{"compound": "tetragonal Mn2PdPt9", "space_group": "P4/mmm", "method": "r²SCAN", "magnitude of the Mn spin magnetic moment with spin-orbit coupling [Bohr magnetons]": 4.07}
{"compound": "monoclinic Ni8SiB2", "space_group": "C2/m", "method": "r²SCAN", "remark": "metallic, and in good metals electrons carry most of the heat", "bulk modulus divided by modulus of rigidity": 4.77, "longitudinal sound velocity [km/s]": 6.15, "sound velocity v_T (shear mode) [km/s]": 2.49, "Debye-averaged speed of sound [km/s]": 2.82, "T_D [K]": 393, "minimum lattice thermal conductivity κ_min [W m⁻¹ K⁻¹]": 1.4}